formula; case; theory; remark; mean Ti polar displacement ⟨ua⟩ [angstrom]; average b-axis polar displacement of titanium atoms [angstrom]; mean polar off-centring of titanium along the c axis [angstrom]
perovskite SrTiO3 with 1 Sc and 1 Nb both substituting for Ti per 8 formula units; lowest-energy configuration found, zero stress, space group P1, pseudocubic axes with a ≤ b ≤ c; DFT-PBEsol; "not checked against measurements; functionals give different space groups; omits the quantum motion that keeps real SrTiO3 non-polar; includes local shifts around the defects"; 0.038; 0.042; 0.093
Ca/F co-substituted rutile TiO2 (1 Ti-site Ca and 2 O-site F per 8 f.u.); most stable ordering identified (P1), optimized at zero stress, undistorted rutile axes labeled so that a ≤ b; DFT (LDA); "not checked against measurements; undoped rutile TiO2 comes out much too soft; includes local shifts around the defects"; 0.027; 0.026; 0.069